| Compound | Space group | Functional | ħω_p [eV] | RMS Fermi velocity [×10⁵ m/s] | Figure of merit ρ$_{0λ}$ [×10⁻¹⁶ Ω m²] | Lowest free-carrier plasma energy [eV] | Plasma frequency along the direction where it is highest [eV] | Resistivity scaling figure of merit ρλ for the best axis [×10⁻¹⁶ Ω m²] |
|---|---|---|---|---|---|---|---|---|
| PdCu4Al5 | P4/mmm | r2SCAN | 6.16 | 9.26 | 13.2 | 4.90 | 6.70 | 11.2 |